Relaxed structures from a DFT study of these cases:
- MoO2Br2 adsorbed on a full inhibitor layer of butanethiol (bound by BuSH → C4H9S* + ½ H2; 5.9 per nm²) on bare Mo(110)
- the reaction MoO2Br2 → MoO2Br* + Br* at a full inhibitor layer of butanethiol (bound by BuSH → C4H9S* + ½ H2; 5.9 per nm²) on bare Mo(110)
- the reaction [C4H9S]* + MoO2Br2 → Br* + [C4H9S]MoO2Br* at a full inhibitor layer of butanethiol (bound by BuSH → C4H9S* + ½ H2; 5.9 per nm²) on bare Mo(110)
- the reaction MoO2Br2 → MoOBr2* + O* at a full inhibitor layer of butanethiol (bound by BuSH → C4H9S* + ½ H2; 5.9 per nm²) on bare Mo(110)
- MoO2Br2 adsorbed on a full inhibitor layer of butanethiol (bound by BuSH → C4H9S* + ½ H2; 5.9 per nm²), less one molecule per cell, on bare Mo(110)
- the reaction MoO2Br2 → MoOBr2* + O* at a full inhibitor layer of butanethiol (bound by BuSH → C4H9S* + ½ H2; 5.9 per nm²), less one molecule per cell, on bare Mo(110)
- the reaction [C4H9S]* + MoO2Br2 → Br* + [C4H9S]MoO2Br at a full inhibitor layer of butanethiol (bound by BuSH → C4H9S* + ½ H2; 5.9 per nm²), less one molecule per cell, on bare Mo(110)

They can include metastable forms and reference structures, such as a clean host or a free molecule. Learned potentials proposed many of the starting structures, and made any amorphous part.

A slab (Br2C32H72Mo89O2S8, net moment 0.8 μB), relaxed in r2SCAN+rVV10 with the first 44 atoms held:
205
Lattice="12.9631 0 0 -6.1003 11.8623 0 0 0 30" pbc="T T F"
Mo 6.482 0 6
Mo 9.15 0.539 6
Mo 11.819 1.078 6
Mo 1.525 1.618 6
Mo 4.194 2.157 6
Mo 6.863 2.696 6
Mo 9.532 3.235 6
Mo -0.762 3.774 6
Mo 1.906 4.314 6
Mo 4.575 4.853 6
Mo 7.244 5.392 6
Mo -3.05 5.931 6
Mo -0.381 6.47 6
Mo 2.288 7.01 6
Mo 4.957 7.549 6
Mo 7.625 8.088 6
Mo -2.669 8.627 6
Mo 0 9.166 6
Mo 2.669 9.706 6
Mo 5.338 10.245 6
Mo -4.957 10.784 6
Mo -2.288 11.323 6
Mo 0 0 8.223
Mo 2.669 0.539 8.223
Mo 5.338 1.078 8.223
Mo 8.007 1.618 8.223
Mo 10.676 2.157 8.223
Mo 0.381 2.696 8.223
Mo 3.05 3.235 8.223
Mo 5.719 3.774 8.223
Mo 8.388 4.314 8.223
Mo -1.906 4.853 8.223
Mo 0.763 5.392 8.223
Mo 3.431 5.931 8.223
Mo 6.1 6.47 8.223
Mo 8.769 7.01 8.223
Mo -1.525 7.549 8.223
Mo 1.144 8.088 8.223
Mo 3.813 8.627 8.223
Mo 6.482 9.166 8.223
Mo -3.813 9.706 8.223
Mo -1.144 10.245 8.223
Mo 1.525 10.784 8.223
Mo 4.194 11.323 8.223
Mo 11.795 1.097 10.429
Mo 1.546 1.61 10.44
Mo 6.838 2.709 10.44
Mo 1.885 4.342 10.432
Mo 7.265 5.387 10.422
Mo 2.31 6.999 10.435
Mo 7.614 8.099 10.437
Mo -2.644 8.61 10.437
Mo 0.007 9.168 10.45
Mo 5.358 10.224 10.427
Mo -4.958 10.785 10.445
Mo -2.308 11.344 10.421
Mo 9.139 0.52 10.454
Mo 4.181 2.158 10.461
Mo 9.529 3.235 10.518
Mo -0.775 3.759 10.458
Mo 4.563 4.863 10.46
Mo -3.039 5.952 10.454
Mo -0.389 6.458 10.505
Mo 4.968 7.551 10.457
Mo 2.66 9.713 10.453
Mo 0.409 11.86 10.473
Mo 12.935 0.017 12.55
Mo 5.281 1.062 12.592
Mo 0.382 2.724 12.569
Mo 3.062 3.26 12.635
Mo 5.727 3.805 12.616
Mo 8.383 4.328 12.611
Mo 0.848 5.425 12.603
Mo 6.156 6.499 12.597
Mo 8.762 6.993 12.603
Mo 1.174 8.042 12.594
Mo 3.855 8.647 12.583
Mo -3.783 9.707 12.551
Mo -1.185 10.271 12.565
Mo 4.199 11.287 12.58
Mo 2.599 0.513 12.741
Mo 10.635 2.1 12.664
Mo 3.434 5.922 12.654
Mo 6.512 9.203 12.687
Mo 7.94 1.653 12.757
Mo -1.905 4.874 12.793
Mo -1.465 7.592 12.762
Mo 1.474 10.747 12.766
S -5.087 10.662 14.343
S 8.939 0.194 14.366
S 3.839 1.824 14.385
S -1.047 3.226 14.389
S 4.74 7.25 14.399
S 0.051 9.264 14.36
S 7.214 3.273 14.497
S -2.796 6.482 14.473
H 1.403 3.632 15.784
H 8.023 5.044 15.879
H 9.067 3.613 15.975
C 8.03 3.959 16.018
H 4.567 5.523 16.022
C 4.47 6.608 16.122
H 7.195 9.248 16.105
C 7.522 10.291 16.123
C 8.97 0.463 16.183
C 3.667 1.99 16.21
C -0.639 3.126 16.182
H 0.409 5.002 16.197
C -2.793 7.108 16.227
H -2.237 8.047 16.186
C 0.06 9.626 16.182
H 9.527 1.392 16.335
H 0.583 10.582 16.26
H 2.616 1.798 16.439
H -0.48 2.064 16.391
H 3.878 3.046 16.397
H 3.433 6.847 16.367
H 9.119 7.342 16.415
H -0.988 9.798 16.441
H 6.686 10.932 16.409
H 7.93 0.622 16.478
C 0.6 3.952 16.458
H 4.521 11.009 16.516
H 5.619 1.207 16.599
H -3.353 10.077 16.58
H -1.506 3.472 16.749
H 1.71 8.357 16.719
H 2.955 10.246 16.71
H 6.472 6.942 16.823
H 4.321 0.052 16.856
C 3.511 11.169 16.911
C 4.602 1.1 16.995
H -1.197 5.922 17.046
H 0.134 7.625 16.966
C -4.259 10.491 17.042
C 5.445 7.178 17.135
C 0.688 8.565 17.058
H 10.171 5.217 17.233
H 5.362 8.27 17.155
H -4.093 11.561 17.195
C 7.33 3.551 17.299
H 6.305 3.939 17.29
C -2.241 6.159 17.267
H 7.249 2.462 17.356
H 3.071 4.541 17.672
C 1.038 3.836 17.912
H 1.906 5.815 18.002
H 1.333 2.804 18.119
C 2.174 4.785 18.245
H 8.356 8.733 18.217
H 8.19 5.151 18.445
C -4.526 9.813 18.381
C 3.576 11.444 18.407
O -0.024 0.76 18.543
C 4.562 1.469 18.475
H 9.098 3.649 18.509
C 8.082 4.063 18.523
H 5.23 5.524 18.494
C 5.185 6.618 18.533
C 0.689 9.047 18.509
H 10.251 0.497 18.575
H 4.825 2.527 18.587
H 0.184 4.028 18.57
H 1.287 9.962 18.574
C -2.352 6.769 18.664
H -1.769 7.694 18.693
H 3.535 1.38 18.846
H 4.157 6.858 18.824
H -3.391 7.069 18.841
H -0.329 9.344 18.779
H 5.237 10.142 18.836
H 7.466 10.139 18.76
H 2.569 11.647 18.791
H 6.524 0.687 18.968
H 3.66 9.359 18.984
H -2.47 9.818 19.059
C 4.206 10.289 19.164
C 5.491 0.616 19.322
H 2.433 4.74 19.305
H 7.182 6.89 19.341
H 2.214 7.715 19.292
H -0.9 11.428 19.283
C -3.46 10.109 19.421
H 0.569 7.132 19.52
C 1.193 8.027 19.516
H -0.869 5.516 19.645
C 6.148 7.136 19.592
H 6.084 8.219 19.701
H -3.427 11.177 19.654
C 7.423 3.703 19.846
H -2.513 4.93 19.808
C -1.905 5.834 19.776
H 6.396 4.075 19.896
H 7.397 2.622 19.988
H 4.229 10.467 20.24
Mo -0.085 0.851 20.262
H 5.473 0.926 20.368
H -3.653 9.578 20.354
H 1.189 8.442 20.525
H 5.933 6.692 20.565
H 7.974 4.131 20.684
H -1.979 6.32 20.75
Br 10.931 2.202 20.937
O 6.767 11.203 21.038
Br 1.742 2.235 21.157

A slab (Br2C32H72Mo89O2S8), relaxed in r2SCAN+rVV10 with the first 44 atoms held:
205
Lattice="12.9631 0 0 -6.1003 11.8623 0 0 0 30" pbc="T T F"
Mo 6.482 0 6
Mo 9.15 0.539 6
Mo 11.819 1.078 6
Mo 1.525 1.618 6
Mo 4.194 2.157 6
Mo 6.863 2.696 6
Mo 9.532 3.235 6
Mo -0.762 3.774 6
Mo 1.906 4.314 6
Mo 4.575 4.853 6
Mo 7.244 5.392 6
Mo -3.05 5.931 6
Mo -0.381 6.47 6
Mo 2.288 7.01 6
Mo 4.957 7.549 6
Mo 7.625 8.088 6
Mo -2.669 8.627 6
Mo 0 9.166 6
Mo 2.669 9.706 6
Mo 5.338 10.245 6
Mo -4.957 10.784 6
Mo -2.288 11.323 6
Mo 0 0 8.223
Mo 2.669 0.539 8.223
Mo 5.338 1.078 8.223
Mo 8.007 1.618 8.223
Mo 10.676 2.157 8.223
Mo 0.381 2.696 8.223
Mo 3.05 3.235 8.223
Mo 5.719 3.774 8.223
Mo 8.388 4.314 8.223
Mo -1.906 4.853 8.223
Mo 0.763 5.392 8.223
Mo 3.431 5.931 8.223
Mo 6.1 6.47 8.223
Mo 8.769 7.01 8.223
Mo -1.525 7.549 8.223
Mo 1.144 8.088 8.223
Mo 3.813 8.627 8.223
Mo 6.482 9.166 8.223
Mo -3.813 9.706 8.223
Mo -1.144 10.245 8.223
Mo 1.525 10.784 8.223
Mo 4.194 11.323 8.223
Mo 9.124 0.526 10.445
Mo 11.784 1.103 10.417
Mo 1.517 1.594 10.418
Mo 4.225 2.131 10.416
Mo 6.855 2.716 10.417
Mo 1.88 4.328 10.448
Mo 2.285 7.025 10.406
Mo 7.627 8.106 10.43
Mo -2.64 8.606 10.44
Mo 2.663 9.716 10.432
Mo 5.353 10.23 10.438
Mo -4.952 10.784 10.441
Mo -2.303 11.337 10.422
Mo 0.403 11.838 10.444
Mo 9.536 3.252 10.493
Mo -0.766 3.766 10.522
Mo 4.556 4.848 10.453
Mo 7.221 5.383 10.506
Mo -3.036 5.95 10.471
Mo -0.397 6.452 10.523
Mo 4.98 7.546 10.493
Mo 0.01 9.173 10.45
Mo -0.012 0.036 12.543
Mo 2.95 3.134 12.474
Mo -3.763 9.676 12.542
Mo 5.276 1.094 12.57
Mo 7.908 1.616 12.576
Mo 8.388 4.322 12.638
Mo 3.437 5.97 12.627
Mo 8.77 7.005 12.608
Mo 1.237 8.085 12.556
Mo 3.876 8.639 12.602
Mo -1.137 10.251 12.57
Mo 4.204 11.299 12.565
Mo 2.665 0.482 12.748
Mo 10.576 2.063 12.659
Mo 0.317 2.649 12.693
Mo 0.865 5.397 12.713
Mo 6.164 6.555 12.663
Mo -1.426 7.599 12.725
Mo 5.665 3.762 12.823
Mo 6.546 9.236 12.756
Mo 1.499 10.791 12.764
Mo -1.944 4.858 12.864
O 1.604 3.75 13.95
O 4.934 5.353 13.967
S -4.942 10.831 14.318
S 8.957 0.375 14.392
S 0.135 9.316 14.395
S -1.252 3.126 14.461
S -2.741 6.539 14.453
S 3.943 1.692 14.593
S 5.251 8.242 14.551
S 7.311 3.575 14.681
Mo 3.527 4.102 14.711
Br 2.119 6.333 15.075
H 5.531 0.214 15.537
H 7.948 5.649 15.762
C 4.956 1.019 15.996
C 7.222 4.872 16.01
H 6.224 5.312 15.973
H 11.489 1.436 16.067
H 3.885 9.397 16.101
C -5.057 11.175 16.129
C 8.668 0.875 16.168
H 5.628 1.852 16.213
H 8.994 1.916 16.177
C -1.271 2.503 16.191
C -2.593 7.007 16.236
C 4.916 9.044 16.183
C 0.164 9.688 16.241
H 1.676 0.188 16.287
H 7.582 0.89 16.269
H -1.968 7.902 16.262
H 5.568 9.912 16.286
H 0.734 10.615 16.319
H 6.866 11.466 16.298
H 0.865 2.333 16.384
H -3.608 7.279 16.534
H -0.878 9.899 16.494
H 10.841 2.967 16.694
H 7.729 9.121 16.724
H -1.021 5.653 16.772
H -3.598 9.744 16.755
H 10.322 4.988 16.914
H 0.241 7.656 16.946
H 1.798 8.441 16.856
C 0.019 2.731 16.955
C -4.638 10.003 16.984
H 0.214 3.801 17.073
C -2.044 5.888 17.088
H 4.469 7.163 17.12
C 0.751 8.609 17.122
H -2.32 11.447 17.09
H 4.29 11.79 17.07
C 4.217 0.577 17.241
C 9.326 0.081 17.275
Br 3.854 4.065 17.292
H 6.121 7.697 17.346
C 5.083 8.051 17.315
H 3.397 1.27 17.443
H 8.525 3.866 17.407
C 7.49 4.229 17.358
H 2.783 10.944 17.351
H 6.849 3.347 17.472
H -0.19 0.969 18.167
H -0.068 11.796 18.203
C -0.081 2.049 18.32
C 5.164 0.56 18.439
H 7.81 6.093 18.384
H 9.595 1.83 18.491
C 7.217 5.179 18.515
H 6.168 5.481 18.466
C -4.784 10.323 18.469
C 9.159 0.83 18.599
H 5.543 1.578 18.582
C -2.081 6.242 18.572
C 0.659 8.968 18.605
H 3.655 8.991 18.607
H -1.51 7.161 18.74
C 4.698 8.657 18.66
H 7.134 10.573 18.679
H -4.205 11.223 18.703
H 8.092 0.992 18.788
H 2.04 2 18.769
H -1.002 2.372 18.816
H 5.287 9.563 18.838
H 1.234 9.883 18.795
H -3.112 6.47 18.86
H -0.379 9.212 18.861
C 1.106 2.319 19.231
H -0.512 4.877 19.188
H 2.183 7.554 19.225
H 8.032 8.274 19.154
H -3.292 8.923 19.179
H -2.14 4.217 19.323
H 1.213 3.386 19.439
C -1.543 5.124 19.449
H 0.547 6.95 19.393
C -4.341 9.172 19.358
C 1.167 7.842 19.496
H 4.337 6.757 19.646
H -1.968 10.914 19.613
H 4.765 11.841 19.631
C 4.517 0.069 19.725
C 9.794 0.124 19.788
C 4.875 7.692 19.825
H 8.553 4.236 19.947
C 7.509 4.551 19.869
H 3.681 0.71 20.013
H 6.884 3.666 20.022
H 5.928 7.44 19.966
H 3.248 11.002 19.952
H 0.998 1.795 20.184
H -4.453 9.412 20.417
H -1.568 5.393 20.507
H 1.167 8.131 20.549
H 5.232 0.062 20.551
H 9.666 0.706 20.702
H 7.307 5.243 20.689
H 4.506 8.123 20.758

A slab (Br2C32H72Mo89O2S8), relaxed in r2SCAN+rVV10 with the first 44 atoms held:
205
Lattice="12.9631 0 0 -6.1003 11.8623 0 0 0 30" pbc="T T F"
Mo 6.482 0 6
Mo 9.15 0.539 6
Mo 11.819 1.078 6
Mo 1.525 1.618 6
Mo 4.194 2.157 6
Mo 6.863 2.696 6
Mo 9.532 3.235 6
Mo -0.762 3.774 6
Mo 1.906 4.314 6
Mo 4.575 4.853 6
Mo 7.244 5.392 6
Mo -3.05 5.931 6
Mo -0.381 6.47 6
Mo 2.288 7.01 6
Mo 4.957 7.549 6
Mo 7.625 8.088 6
Mo -2.669 8.627 6
Mo 0 9.166 6
Mo 2.669 9.706 6
Mo 5.338 10.245 6
Mo -4.957 10.784 6
Mo -2.288 11.323 6
Mo 0 0 8.223
Mo 2.669 0.539 8.223
Mo 5.338 1.078 8.223
Mo 8.007 1.618 8.223
Mo 10.676 2.157 8.223
Mo 0.381 2.696 8.223
Mo 3.05 3.235 8.223
Mo 5.719 3.774 8.223
Mo 8.388 4.314 8.223
Mo -1.906 4.853 8.223
Mo 0.763 5.392 8.223
Mo 3.431 5.931 8.223
Mo 6.1 6.47 8.223
Mo 8.769 7.01 8.223
Mo -1.525 7.549 8.223
Mo 1.144 8.088 8.223
Mo 3.813 8.627 8.223
Mo 6.482 9.166 8.223
Mo -3.813 9.706 8.223
Mo -1.144 10.245 8.223
Mo 1.525 10.784 8.223
Mo 4.194 11.323 8.223
Mo 9.151 0.55 10.444
Mo 11.811 1.117 10.433
Mo 1.547 1.624 10.445
Mo 6.841 2.704 10.403
Mo 4.529 4.858 10.418
Mo 7.259 5.388 10.442
Mo -0.368 6.482 10.449
Mo 2.303 7.002 10.442
Mo 4.977 7.561 10.428
Mo 7.633 8.093 10.421
Mo -2.682 8.656 10.433
Mo 2.672 9.733 10.42
Mo 5.361 10.235 10.421
Mo -4.966 10.787 10.433
Mo 4.191 2.129 10.463
Mo 9.502 3.221 10.473
Mo -0.77 3.777 10.509
Mo 1.907 4.326 10.469
Mo 9.901 5.878 10.483
Mo -0.004 9.182 10.492
Mo -2.275 11.319 10.491
Mo 0.369 11.841 10.527
Mo 5.699 3.786 12.474
Mo 4.25 11.247 12.531
Mo 2.665 0.505 12.573
Mo 7.987 1.634 12.594
Mo 0.361 2.635 12.611
Mo -1.951 4.779 12.647
Mo 3.49 5.974 12.609
Mo 6.108 6.494 12.58
Mo 8.757 6.936 12.609
Mo -1.557 7.487 12.553
Mo 1.258 8.151 12.602
Mo 3.894 8.654 12.613
Mo 6.524 9.15 12.623
Mo -6.052 11.837 12.582
Mo 5.302 1.158 12.736
Mo 10.706 2.112 12.749
Mo 2.992 3.281 12.74
Mo -3.761 9.608 12.656
Mo 8.272 4.275 12.801
Mo 0.803 5.448 12.785
Mo -1.046 10.149 12.844
Mo 1.623 10.862 12.756
O 2.366 4.84 13.901
O -0.804 5.986 13.904
S 9.327 0.633 14.347
S 3.548 1.623 14.526
S 6.721 3.011 14.467
S 4.671 7.273 14.462
S 7.426 10.468 14.477
S 9.24 5.66 14.588
Mo -0.156 7.916 14.555
S -0.727 2.237 14.742
S 0.513 10.187 14.784
Br -2.538 9.183 15.082
H -0.823 4.538 15.611
H 5.94 4.815 15.808
H 1.674 1.149 15.934
H 9.192 2.363 15.933
H 2.78 7.048 15.884
H 5.484 10.124 15.851
H 6.272 0.369 16.008
H 4.916 3.384 15.978
C -0.963 3.544 16.032
C 5.948 3.741 16.004
H 3.844 5.646 16.03
C 3.817 6.738 16.02
H 8.322 7.301 16.02
H -3.204 11.724 16.009
C 2.741 0.943 16.054
C 9.1 1.284 16.075
C 6.465 10.563 16.056
C 8.482 6.233 16.184
H 6.347 11.639 16.201
H 8.058 1.067 16.299
H 10.954 3.455 16.338
H 7.513 5.755 16.318
C 0.024 11.176 16.256
H -1.049 11.003 16.366
Br 0.281 6.972 16.914
H 11.036 1.089 16.985
H 0.956 3.707 16.974
H -2.522 6.308 17.055
H 7.143 8.829 17.135
C 10.006 0.784 17.177
C -0.034 3.299 17.211
H 7.71 3.651 17.228
H 4.394 8.439 17.195
C 7.179 9.919 17.226
H -4.725 10.199 17.212
H 3.9 11.552 17.221
C 3.307 1.545 17.325
H 4.399 1.453 17.325
C 6.653 3.376 17.29
C 9.432 5.989 17.34
H 5.497 7.077 17.326
C 4.434 7.345 17.263
H 0.098 2.22 17.37
H 6.625 2.29 17.432
H 3.078 2.616 17.363
H 1.833 10.952 17.413
H 0.726 9.599 17.51
C 0.772 10.692 17.485
H 9.5 4.915 17.552
H -0.807 4.976 18.302
H 6.02 5.139 18.34
H 9.505 2.462 18.423
H -3.97 7.814 18.367
C 9.527 1.37 18.508
C -0.565 3.93 18.495
C 6.023 4.056 18.501
H 3.643 5.79 18.52
C 3.705 6.884 18.525
H 2.673 7.241 18.489
C 6.557 10.361 18.546
H -3.125 11.647 18.511
H 1.66 0.94 18.573
C 2.753 0.857 18.57
H 4.972 3.756 18.578
C 9.008 6.744 18.595
H 5.5 10.076 18.56
H 6.572 11.455 18.585
H 8.49 1.066 18.681
H 6.312 0.468 18.78
H -1.504 3.439 18.771
H -0.879 10.961 18.826
C 0.181 11.234 18.781
H 7.978 6.473 18.863
H 1.353 4.362 19.391
H -2.003 6.791 19.525
H 11.416 1.298 19.578
C 0.425 3.842 19.646
C 10.381 0.971 19.703
H 7.799 4.049 19.744
C 6.754 3.729 19.795
C -3.024 6.487 19.772
C 4.385 7.353 19.803
H 7.21 8.707 19.789
C 7.259 9.796 19.772
H -4.648 10.081 19.783
H 4.29 11.75 19.84
H 4.408 1.321 19.89
C 3.322 1.435 19.858
H 3.098 2.501 19.941
H 0.677 2.804 19.879
H 5.414 6.986 19.863
H 4.424 8.445 19.853
H 6.748 2.654 19.991
H 9.967 5.425 20.03
H 0.839 9.601 20.035
C 0.903 10.691 20.007
H 1.963 10.959 19.989
H 9.999 1.422 20.622
H 0.026 4.3 20.554
H 2.907 0.938 20.737
H 6.293 4.227 20.65
H -3.34 7.041 20.658
H 3.853 7.001 20.689
H 6.803 10.165 20.693
H 0.475 11.08 20.933

A slab (BrC28H63Mo88S7), relaxed in r2SCAN+rVV10 with the first 44 atoms held:
187
Lattice="12.9631 0 0 -6.1003 11.8623 0 0 0 30" pbc="T T F"
Mo 6.482 0 6
Mo 9.15 0.539 6
Mo 11.819 1.078 6
Mo 1.525 1.618 6
Mo 4.194 2.157 6
Mo 6.863 2.696 6
Mo 9.532 3.235 6
Mo -0.762 3.774 6
Mo 1.906 4.314 6
Mo 4.575 4.853 6
Mo 7.244 5.392 6
Mo -3.05 5.931 6
Mo -0.381 6.47 6
Mo 2.288 7.01 6
Mo 4.957 7.549 6
Mo 7.625 8.088 6
Mo -2.669 8.627 6
Mo 0 9.166 6
Mo 2.669 9.706 6
Mo 5.338 10.245 6
Mo -4.957 10.784 6
Mo -2.288 11.323 6
Mo 0 0 8.223
Mo 2.669 0.539 8.223
Mo 5.338 1.078 8.223
Mo 8.007 1.618 8.223
Mo 10.676 2.157 8.223
Mo 0.381 2.696 8.223
Mo 3.05 3.235 8.223
Mo 5.719 3.774 8.223
Mo 8.388 4.314 8.223
Mo -1.906 4.853 8.223
Mo 0.763 5.392 8.223
Mo 3.431 5.931 8.223
Mo 6.1 6.47 8.223
Mo 8.769 7.01 8.223
Mo -1.525 7.549 8.223
Mo 1.144 8.088 8.223
Mo 3.813 8.627 8.223
Mo 6.482 9.166 8.223
Mo -3.813 9.706 8.223
Mo -1.144 10.245 8.223
Mo 1.525 10.784 8.223
Mo 4.194 11.323 8.223
Mo 11.804 1.098 10.426
Mo 1.55 1.595 10.433
Mo 4.196 2.157 10.447
Mo 9.555 3.221 10.417
Mo -0.773 3.777 10.435
Mo 1.88 4.331 10.422
Mo 9.891 5.972 10.44
Mo 2.298 6.984 10.439
Mo 5.349 10.257 10.448
Mo -2.306 11.335 10.428
Mo 0.406 11.838 10.437
Mo 9.156 0.541 10.473
Mo 6.861 2.7 10.455
Mo 4.604 4.864 10.512
Mo 7.244 5.389 10.46
Mo -0.372 6.464 10.463
Mo 4.946 7.566 10.458
Mo 7.587 8.092 10.478
Mo -2.658 8.604 10.454
Mo 0.003 9.157 10.455
Mo 2.664 9.718 10.472
Mo -4.943 10.788 10.457
Mo -1.925 4.875 12.536
Mo 12.949 0.021 12.587
Mo 5.361 1.044 12.552
Mo 8.063 1.598 12.577
Mo 0.416 2.672 12.555
Mo 3.02 3.259 12.595
Mo 8.39 4.296 12.55
Mo 3.347 5.881 12.635
Mo 1.106 8.029 12.589
Mo 3.857 8.661 12.581
Mo -3.822 9.722 12.584
Mo -1.157 10.254 12.557
Mo 4.235 11.341 12.62
Mo 10.696 2.19 12.66
Mo 0.765 5.399 12.664
Mo 8.818 7.03 12.703
Mo 6.498 9.188 12.651
Mo 1.519 10.757 12.712
Mo 2.711 0.564 12.774
Mo 5.691 3.681 12.754
Mo 6.137 6.515 12.767
Mo -1.543 7.577 12.752
S -0.838 3.708 14.315
S 4.157 2.103 14.35
S 7.03 4.921 14.379
S 4.422 7.146 14.396
S 0.165 9.379 14.359
S -4.746 11.09 14.38
Br 8.894 0.215 14.798
S -2.824 6.875 14.765
H -2.589 9.128 15.648
H 9.072 3.505 15.827
H 2.492 8.925 15.934
C -3.072 8.218 16.019
H 4.556 5.497 16.089
C 4.318 6.562 16.144
H -4.149 8.408 16.079
C 4.076 2.218 16.202
C -0.815 3.807 16.163
C 7.447 4.852 16.17
H 0.452 5.531 16.244
C 0.496 9.641 16.171
C -4.81 11.428 16.203
H 1.397 0.65 16.281
H 7.575 2.712 16.26
H 1.317 4.006 16.269
H 8.059 5.741 16.348
H 0.708 10.707 16.262
H 6.015 11.463 16.314
H 3.01 2.209 16.446
H -1.73 4.335 16.442
H 3.271 6.659 16.432
H 4.519 0.135 16.477
H -0.861 2.772 16.513
H 4.48 3.202 16.457
C 8.202 3.582 16.49
H 1.345 7.717 16.485
H 6.724 9.873 16.527
H 6.26 7.317 16.62
C 1.646 8.763 16.614
H 5.9 1.197 16.669
C 0.427 4.516 16.66
H 6.518 4.928 16.734
H -0.433 9.41 16.697
H -3.939 10.942 16.652
C 6.848 10.93 16.792
C 4.831 1.101 16.892
C 5.258 7.315 17.064
H 4.95 8.365 17.123
H -1.44 7.529 17.234
C -2.506 7.765 17.354
H 10.201 2.082 17.603
H 3.614 10.481 17.568
H -2.985 6.823 17.653
C 8.645 3.543 17.949
H 2.067 11.188 18.004
H 9.302 4.397 18.149
C 2.087 9.021 18.054
H -2.262 9.754 18.141
H 8.688 1.392 18.151
C 0.476 4.559 18.186
C 2.755 10.376 18.238
H 12.203 1.285 18.339
C 9.359 2.242 18.281
H 2.639 4.63 18.335
C 6.78 11.089 18.311
C 4.597 1.127 18.402
H 5.445 5.625 18.392
H 1.862 6.213 18.378
H 2.787 8.234 18.351
H 0.987 1.112 18.52
C 5.319 6.711 18.467
C -2.687 8.796 18.462
H 3.56 0.834 18.605
H 0.368 3.543 18.578
H 7.774 3.667 18.605
H -0.386 5.124 18.561
H -3.758 8.977 18.61
C 1.767 5.176 18.707
H 1.226 8.932 18.729
H 5.835 10.663 18.663
C 0.024 0.67 18.787
H 4.696 2.157 18.766
H 7.419 7.108 18.813
H -5.386 10.494 18.771
H -0.564 11.067 18.791
H 4.363 6.861 18.978
H 6.581 0.593 19.078
C 5.555 0.229 19.171
H 9.736 2.227 19.305
C 6.455 7.297 19.295
H 3.1 10.519 19.265
H 6.345 8.379 19.399
H -0.978 8.179 19.643
H 1.807 5.168 19.799
C -2.049 8.358 19.773
H -0.08 0.74 19.872
H -2.496 7.426 20.129
H 5.31 0.196 20.234
H 6.489 6.865 20.296
H -2.171 9.109 20.556

A molecule (BrC4H9MoO2S), relaxed in r2SCAN+rVV10:
18
BrC4H9MoO2S
C -0.62 0.098 2.428
C -1.029 -0.111 0.977
C -0.322 0.858 0.04
C -0.711 0.721 -1.423
S -0.378 -0.931 -2.172
H 0.456 -0.044 2.55
H -0.862 1.109 2.765
H -1.126 -0.605 3.089
H -2.112 0.01 0.869
H -0.801 -1.138 0.674
H -0.554 1.888 0.336
H 0.764 0.758 0.146
H -0.195 1.452 -2.046
H -1.788 0.851 -1.554
Mo 1.886 -1.134 -1.869
O 2.558 0.402 -2.063
O 2.436 -2.176 -3.072
Br 2.399 -2.008 0.326
